Computed values

- Z-phase TaCrN [P4/nmm]: optB88-vdW volume per atom 11 A^3/atom
- Sc2Se2S [Immm, orthorhombic]: WC calculated band gap 0.3 eV
- wurtzite AlSb, +0.75% biaxial strain in the (0001) plane: rSCAN calculated band gap 1.3 eV; vs observed: unstrained AlSb (zincblende, F-43m): band gap = 1.63 eV
- Cd3Pt4Zn [I4/mmm]: r2SCAN ρ 15.04 g/cm^3, mean nearest-neighbour distance 2.782 angstrom, lattice parameter a 4.161 angstrom, lattice constant c 15.09 angstrom, average Cd-site bond length (12 nearest neighbors) 2.865 angstrom
- HfSnO4 [Cmmm, orthorhombic], at 3 GPa: r2SCAN minimum optical phonon frequency ω_min at the Γ point (imaginary modes negative) 117.9 cm⁻¹, orientation-averaged phonon thermal conductivity at room temperature 35.90 W m⁻¹ K⁻¹, isotropic average of the lattice thermal conductivity tensor at room temperature in the absence of isotopic disorder 36.63 W m⁻¹ K⁻¹
- NaLuTe2 [R-3m, rhombohedral]: PBEsol ε(0) 16
- Pd3Au [I4/mmm, tetragonal], at 8 GPa: LDA volume per atom 14 A^3/atom
- Sn5Ge4Si [Imm2, orthorhombic]: PET-OMat-S (machine-learned potential) (remark: without LO-TO splitting) highest optical phonon frequency at Γ 319 cm⁻¹
- Ba2Sr2As2O [I4/mmm]: SevenNet-0 (machine-learned potential) volume per atom 30 A^3/atom
- RuNi3Ge2 [P4mm]: PBEsol free-carrier plasma energy averaged over all directions 2.757 eV, Drude plasma frequency for light polarized in the basal plane 2.768 eV, Drude plasma energy ħω_p along the c axis 2.735 eV, product of resistivity and electron mean free path, averaged over directions 15.73 10⁻¹⁶ Ω m², ab-plane ρ × λ 14.95 10⁻¹⁶ Ω m², ρλ along the c-axis 17.56 10⁻¹⁶ Ω m²
- Sb2AsS2 [C2/m, monoclinic], at 3 GPa: HSE12s+SOC calculated min. direct gap 0.488 eV
- BaSrW2O8 [I-4, tetragonal]: WC formation energy per atom -2.7 eV atom⁻¹
- MnVF6 [R-3, rhombohedral]: r²SCAN+rVV10 (remark: doubtful: it includes the strain energy of another functional's geometry) formation energy per atom -3.1 eV atom⁻¹
- Ge4C [C2/m, monoclinic]: r2SCAN calculated band gap 0.0 eV
- sulvanite-type Cu3VTe4 [P-43m, cubic]: r2SCAN formation energy per atom -0.3 eV atom⁻¹
- InGa5PBi5 [Pmm2]: TASK D(E) averaged from about 0.4 eV below to about 0.4 eV above E_F 0.059 states/eV per atom
- Ca2Zn3S4Te [R3m, rhombohedral]: PET-OMAD-S (machine-learned potential) minimum optical phonon frequency ω_min at the Γ point (imaginary modes negative) -29.10 cm⁻¹
- beta-AuSe, +0.5% uniaxial strain along [001]: HSE06+D3(BJ) strain-induced change in total energy 0.055 meV atom⁻¹, σ_uniaxial (tensile > 0) 0.143 GPa
- Al3PAsSb [P3m1, trigonal]: r2SCAN formation energy per atom -0.5 eV atom⁻¹
- Ga5P2AsSb2 [I-4m2, tetragonal]: PBEsol volume per atom 24 A^3/atom
- Cr3ReFe2Al2 [Fmmm, orthorhombic]: optB88-vdW (remark: doubtful: it includes the strain energy of another functional's geometry) ΔE_mix vs. Pmmm Cr2FeAl and Pmmm Re2FeAl -22.49 meV atom⁻¹
- SeOF2 [P21/m, monoclinic], at 3 GPa: PBEsol+D3 minimum optical phonon frequency ω_min at the Γ point (imaginary modes negative) 89.69 cm⁻¹
- LaAlTe2 [Pm], -2.4% uniaxial strain along [001]: HSE06 (remark: without LO-TO splitting) highest optical phonon frequency at Γ 295 cm⁻¹
- Si7C [I-42m, tetragonal], at 7.5 GPa: vdW-DF2 volume per atom 17 A^3/atom